Calculated properties

According to MACE-MPA-0 (machine-learned potential), ordered Sc0.6Al0.4N in Immm, orthorhombic has a shear modulus (VRH average) of 143.3 GPa, a Young's modulus (Voigt–Reuss–Hill average) of 352.8 GPa and a maximum zone-centre vibrational frequency of the computational cell of 689.1 cm-1. According to DFT (PBE), the (100) face of TiW4 in C2/m, monoclinic (film 6.4 angstroms in thickness) has an electronic DOS in a window of about ±0.2 eV centered on the Fermi energy of 1.190 states/eV per atom. At the DFT (PBE) level, the (11-20) face of CuAl3 in R-3m, rhombohedral (film 7.1 angstroms in thickness) shows a ⟨d_NN⟩ of 2.611 angstrom, a z_max − z_min of the slab's atomic positions of 5.606 angstrom and a shortest interatomic distance of 2.501 angstrom. According to DFT (PBEsol), MnFe3N in R-3m (remark: doubtful) has an electronic DOS in a window of about ±0.4 eV centered on the Fermi energy of 1.264 states/eV per atom and a spin polarisation near the Fermi level of -9.84 %. According to r2SCAN meta-GGA, Ta5NbO15 in P1, triclinic has an E_f of -3.00 eV/atom. According to r2SCAN meta-GGA, a sheet of GeS has an ionization energy of 4.51 eV. According to PBE+D3(BJ), ordered BiOBr0.5Cl0.5 in Imma, orthorhombic has a cell volume per atom of 19.9 Å³ per atom. According to PET-OMAD-S (machine-learned potential), the (001) face of NaCl-type strontium sulfide (film 9.0 angstroms in thickness) has a surface energy γ of 0.43 J/m^2. At the DFT (PBEsol) level, a sheet of NbSnS4 shows a vacuum work function of 5.69 eV. At the DFT (PBE) level, Cd4SeTe3 in Cm shows an effective mass of electrons of 0.05 m₀. At the PBE+D3(BJ) level, an atomically thin sheet of AgP2VSe6 in C2, monoclinic (1-layer-thick film) shows a net magnetic moment μ of 0.20 Bohr magnetons per atom. At the DFT (PBE) level, ordered YSc2In0.5Ga0.5N4 in Pm, monoclinic shows a reciprocal of the direction-averaged inverse hole effective mass of 0.578 m₀.